r2SCAN predicts that an O vacancy occupied by a single H atom in amorphous Ga-Sn-Zn-O (Ga:Sn:Zn = 1:2:4) (H attached to both Ga (1.63 Å) and Sn (2.07 Å), 2.73 Å from the closest O, charge state q = +1) (remark: a learned potential made the glass; this method's wavenumbers just missed their lab check) has a highest harmonic wavenumber of H of 1587 cm^-1 and a net charge on H by Bader partitioning of -0.43 e.